Relaxed structures from a DFT study of As on Si's site next to S on C's site in SiC (P63mc); 4H polytype

They can include metastable forms, forms that only their symmetry keeps from distorting, and reference structures, such as a clean host or a free molecule. Many lattices were held, and may come from another functional. Learned potentials proposed many of the starting structures, and made any amorphous part.

A supercell with the defect (1 As, 47 C, 1 S and 47 Si atoms, charge +1), relaxed in r2SCAN:
96
Lattice="9.2337 5.3311 0 -9.2337 5.3311 0 0 5.3311 10.0772" pbc="T T T"
Si 1.546 2.668 0.014
Si -6.127 5.324 0.005
Si 3.048 5.324 0.005
Si -3.087 5.362 0.004
Si 0.008 5.362 0.005
Si -4.644 7.978 0.002
Si -1.539 7.99 0.014
Si 1.566 7.977 0.002
Si 4.61 7.999 0.014
Si -1.539 2.888 0.085
Si 5.958 5.219 0.091
Si 0.199 10.549 0.092
C -1.539 2.678 1.913
C 1.54 2.661 1.891
C -6.154 5.328 1.889
C -3.081 5.335 1.889
C 0.002 5.336 1.889
C 3.074 5.328 1.89
C 6.132 5.32 1.922
C -4.631 7.997 1.881
C -1.539 7.997 1.891
C 1.552 7.996 1.881
C 4.616 7.992 1.89
C 0.023 10.651 1.922
Si 0.011 1.782 2.533
Si -4.621 4.438 2.518
Si 1.542 4.438 2.519
Si -1.539 4.458 2.536
Si -6.156 7.102 2.528
Si -3.093 7.116 2.512
Si 0.015 7.116 2.513
Si 3.079 7.102 2.528
Si 6.145 7.113 2.533
Si -1.539 9.77 2.523
Si 4.592 4.427 2.552
Si 1.565 9.757 2.553
C -1.54 4.417 4.396
C 1.552 4.432 4.393
C -6.157 7.102 4.419
C -3.107 7.125 4.381
C 0.029 7.124 4.384
C 3.079 7.103 4.419
C 6.154 7.106 4.418
C -4.623 9.77 4.43
C -1.538 9.792 4.392
C 1.544 9.771 4.431
C 4.603 9.762 4.391
C 0.002 12.438 4.418
Si -3.086 5.332 4.985
Si 0.008 5.332 4.985
Si 3.073 5.33 5.038
Si -7.693 7.997 5.034
Si -4.623 7.994 5.037
Si -1.54 8 4.983
Si 1.544 7.994 5.038
Si 4.614 7.997 5.034
Si 7.694 7.994 5.034
Si -3.078 10.662 5.035
Si 0 10.662 5.035
Si 3.082 10.661 5.038
As -1.542 6.224 6.76
C 0.117 5.265 6.897
C -4.612 7.992 6.936
C 1.531 7.992 6.937
C 4.606 7.99 6.924
C -1.539 8.136 6.896
C 6.037 10.595 6.897
C -6.148 10.658 6.927
C -3.08 10.675 6.924
C 0.001 10.676 6.924
C 3.068 10.658 6.926
C -1.54 13.335 6.934
C 1.548 13.322 6.925
Si -4.62 11.552 7.545
Si 1.538 11.552 7.545
Si 1.566 6.219 7.561
Si -6.155 8.886 7.555
Si -3.094 8.915 7.56
Si 0.013 8.915 7.561
Si 3.074 8.886 7.555
Si 6.137 8.862 7.56
Si -1.541 11.554 7.554
Si 4.586 11.55 7.561
Si 0.014 14.195 7.559
S -1.538 6.215 9.414
C 3.07 8.886 9.45
C -4.619 11.553 9.444
C 1.539 11.553 9.444
C 1.57 6.222 9.46
C -6.15 8.886 9.45
C -3.097 8.913 9.46
C 0.018 8.913 9.461
C 6.139 8.858 9.46
C -1.54 11.557 9.452
C 4.584 11.554 9.459
C 0.015 14.189 9.46

A supercell with the defect (1 As, 47 C, 1 S and 47 Si atoms, charge +1), relaxed in HSE06:
96
Lattice="9.2337 5.3311 0 -9.2337 5.3311 0 0 5.3311 10.0772" pbc="T T T"
Si 1.546 2.668 0.013
Si -6.127 5.324 0.004
Si 3.049 5.324 0.005
Si -3.087 5.362 0.004
Si 0.009 5.362 0.005
Si -4.644 7.978 0.001
Si -1.539 7.99 0.014
Si 1.566 7.977 0.001
Si 4.61 7.999 0.013
Si -1.539 2.888 0.087
Si 5.957 5.218 0.092
Si 0.2 10.549 0.093
C -1.539 2.678 1.915
C 1.54 2.661 1.891
C -6.154 5.328 1.889
C -3.081 5.335 1.889
C 0.001 5.335 1.89
C 3.075 5.328 1.889
C 6.132 5.32 1.923
C -4.631 7.997 1.881
C -1.539 7.997 1.891
C 1.552 7.996 1.881
C 4.615 7.992 1.89
C 0.024 10.651 1.924
Si 0.011 1.782 2.533
Si -4.621 4.438 2.517
Si 1.543 4.438 2.518
Si -1.539 4.458 2.537
Si -6.156 7.102 2.528
Si -3.093 7.116 2.512
Si 0.015 7.116 2.513
Si 3.078 7.102 2.528
Si 6.145 7.113 2.533
Si -1.539 9.77 2.523
Si 4.592 4.427 2.553
Si 1.565 9.757 2.554
C -1.54 4.418 4.398
C 1.553 4.431 4.392
C -6.157 7.102 4.419
C -3.107 7.124 4.382
C 0.029 7.124 4.385
C 3.079 7.102 4.419
C 6.154 7.106 4.418
C -4.623 9.77 4.431
C -1.538 9.793 4.392
C 1.544 9.77 4.432
C 4.602 9.761 4.391
C 0.002 12.438 4.419
Si -3.088 5.331 4.983
Si 0.009 5.331 4.984
Si 3.072 5.329 5.038
Si -7.693 7.997 5.034
Si -4.623 7.994 5.037
Si -1.54 8.001 4.981
Si 1.544 7.994 5.038
Si 4.614 7.997 5.033
Si 7.694 7.994 5.034
Si -3.078 10.662 5.034
Si 0 10.662 5.035
Si 3.082 10.66 5.038
As -1.542 6.223 6.755
C 0.113 5.267 6.896
C -4.612 7.993 6.936
C 1.532 7.992 6.937
C 4.606 7.99 6.925
C -1.539 8.132 6.896
C 6.04 10.597 6.896
C -6.149 10.658 6.927
C -3.08 10.675 6.924
C 0.001 10.675 6.925
C 3.068 10.658 6.926
C -1.54 13.335 6.934
C 1.548 13.323 6.925
Si -4.62 11.552 7.545
Si 1.538 11.552 7.545
Si 1.565 6.219 7.561
Si -6.155 8.886 7.554
Si -3.094 8.914 7.56
Si 0.013 8.915 7.561
Si 3.074 8.886 7.555
Si 6.137 8.862 7.559
Si -1.541 11.554 7.555
Si 4.586 11.55 7.561
Si 0.014 14.195 7.559
S -1.538 6.215 9.415
C 3.071 8.886 9.45
C -4.619 11.553 9.444
C 1.539 11.553 9.444
C 1.57 6.222 9.459
C -6.151 8.886 9.45
C -3.097 8.913 9.46
C 0.018 8.913 9.461
C 6.14 8.858 9.46
C -1.54 11.556 9.452
C 4.584 11.554 9.459
C 0.015 14.19 9.46

A supercell with the defect (1 As, 47 C, 1 S and 47 Si atoms, charge +1), relaxed in PBEsol:
96
Lattice="9.2337 5.3311 0 -9.2337 5.3311 0 0 5.3311 10.0772" pbc="T T T"
Si 1.547 2.668 0.014
Si -6.127 5.324 0.004
Si 3.049 5.324 0.005
Si -3.087 5.361 0.005
Si 0.009 5.361 0.005
Si -4.643 7.978 0.001
Si -1.539 7.988 0.014
Si 1.566 7.977 0.001
Si 4.609 8 0.013
Si -1.539 2.889 0.086
Si 5.957 5.219 0.091
Si 0.2 10.549 0.091
C -1.539 2.676 1.916
C 1.541 2.661 1.891
C -6.155 5.328 1.889
C -3.081 5.335 1.89
C 0.001 5.335 1.891
C 3.076 5.328 1.889
C 6.134 5.322 1.923
C -4.631 7.997 1.881
C -1.539 7.997 1.893
C 1.552 7.996 1.881
C 4.615 7.992 1.89
C 0.022 10.652 1.924
Si 0.011 1.782 2.534
Si -4.622 4.437 2.517
Si 1.543 4.437 2.517
Si -1.54 4.458 2.537
Si -6.156 7.102 2.529
Si -3.093 7.116 2.513
Si 0.014 7.116 2.515
Si 3.078 7.102 2.528
Si 6.145 7.114 2.534
Si -1.538 9.771 2.522
Si 4.592 4.427 2.553
Si 1.564 9.757 2.553
C -1.54 4.419 4.402
C 1.555 4.43 4.392
C -6.156 7.102 4.419
C -3.105 7.123 4.385
C 0.027 7.123 4.389
C 3.078 7.102 4.419
C 6.153 7.107 4.419
C -4.622 9.77 4.431
C -1.538 9.796 4.392
C 1.543 9.77 4.432
C 4.6 9.759 4.39
C 0.002 12.439 4.419
Si -3.093 5.329 4.982
Si 0.014 5.328 4.982
Si 3.074 5.33 5.039
Si -7.692 7.996 5.035
Si -4.623 7.994 5.04
Si -1.54 8.008 4.98
Si 1.543 7.994 5.041
Si 4.613 7.996 5.034
Si 7.694 7.994 5.036
Si -3.079 10.663 5.036
Si 0 10.664 5.036
Si 3.081 10.661 5.039
As -1.542 6.224 6.761
C 0.119 5.263 6.897
C -4.613 7.993 6.937
C 1.532 7.993 6.938
C 4.605 7.99 6.924
C -1.538 8.14 6.897
C 6.034 10.592 6.897
C -6.148 10.657 6.926
C -3.081 10.676 6.923
C 0.001 10.677 6.924
C 3.067 10.657 6.925
C -1.541 13.334 6.935
C 1.548 13.322 6.925
Si -4.62 11.552 7.544
Si 1.538 11.552 7.544
Si 1.567 6.22 7.561
Si -6.156 8.887 7.554
Si -3.095 8.916 7.561
Si 0.015 8.917 7.562
Si 3.075 8.888 7.555
Si 6.136 8.86 7.56
Si -1.541 11.552 7.555
Si 4.584 11.551 7.561
Si 0.014 14.193 7.56
S -1.537 6.216 9.392
C -6.152 8.887 9.45
C 3.072 8.887 9.449
C -4.619 11.553 9.443
C 1.539 11.553 9.443
C 1.571 6.225 9.457
C -3.1 8.913 9.459
C 0.02 8.913 9.461
C 6.142 8.856 9.46
C -1.54 11.555 9.452
C 4.584 11.557 9.457
C 0.013 14.188 9.459

A supercell with the defect (1 As, 47 C, 1 S and 47 Si atoms, charge +1), relaxed in RPBE:
96
Lattice="9.2337 5.3311 0 -9.2337 5.3311 0 0 5.3311 10.0772" pbc="T T T"
Si 1.547 2.669 0.014
Si -6.127 5.324 0.004
Si 3.049 5.324 0.005
Si -3.087 5.361 0.005
Si 0.009 5.361 0.005
Si -4.643 7.978 0.001
Si -1.539 7.988 0.014
Si 1.566 7.977 0.001
Si 4.609 8 0.013
Si -1.539 2.889 0.085
Si 5.956 5.218 0.091
Si 0.201 10.548 0.091
C -1.539 2.675 1.915
C 1.54 2.661 1.891
C -6.155 5.328 1.889
C -3.081 5.335 1.89
C 0.002 5.335 1.891
C 3.075 5.328 1.889
C 6.134 5.322 1.923
C -4.631 7.997 1.881
C -1.539 7.997 1.893
C 1.552 7.996 1.881
C 4.615 7.992 1.89
C 0.022 10.652 1.924
Si 0.011 1.782 2.533
Si -4.622 4.437 2.517
Si 1.543 4.438 2.518
Si -1.54 4.458 2.537
Si -6.156 7.102 2.529
Si -3.093 7.116 2.513
Si 0.014 7.116 2.514
Si 3.078 7.102 2.528
Si 6.145 7.114 2.534
Si -1.539 9.77 2.522
Si 4.592 4.427 2.552
Si 1.564 9.757 2.553
C -1.54 4.418 4.4
C 1.555 4.43 4.392
C -6.157 7.102 4.419
C -3.106 7.124 4.384
C 0.028 7.124 4.387
C 3.078 7.102 4.418
C 6.153 7.107 4.418
C -4.622 9.77 4.431
C -1.538 9.795 4.392
C 1.543 9.77 4.432
C 4.6 9.76 4.391
C 0.002 12.439 4.418
Si -3.092 5.329 4.983
Si 0.013 5.329 4.983
Si 3.074 5.33 5.039
Si -7.692 7.996 5.035
Si -4.623 7.994 5.039
Si -1.54 8.006 4.981
Si 1.544 7.994 5.04
Si 4.613 7.996 5.034
Si 7.694 7.993 5.036
Si -3.079 10.663 5.035
Si 0 10.664 5.036
Si 3.081 10.661 5.038
As -1.542 6.224 6.761
C 0.124 5.26 6.898
C -4.612 7.993 6.937
C 1.532 7.993 6.938
C 4.604 7.989 6.924
C -1.538 8.146 6.898
C 6.029 10.59 6.899
C -6.146 10.657 6.926
C -3.081 10.677 6.923
C 0.001 10.678 6.924
C 3.066 10.657 6.925
C -1.54 13.334 6.935
C 1.549 13.321 6.925
Si -4.62 11.552 7.544
Si 1.538 11.552 7.544
Si 1.569 6.22 7.561
Si -6.156 8.887 7.554
Si -3.096 8.918 7.561
Si 0.016 8.919 7.562
Si 3.075 8.887 7.555
Si 6.136 8.858 7.561
Si -1.541 11.553 7.555
Si 4.582 11.551 7.561
Si 0.015 14.192 7.56
S -1.538 6.216 9.396
C -6.151 8.887 9.449
C 3.072 8.887 9.449
C -4.619 11.553 9.443
C 1.539 11.553 9.443
C 1.571 6.225 9.457
C -3.1 8.913 9.459
C 0.021 8.913 9.46
C 6.142 8.856 9.459
C -1.54 11.555 9.452
C 4.583 11.557 9.457
C 0.013 14.187 9.458
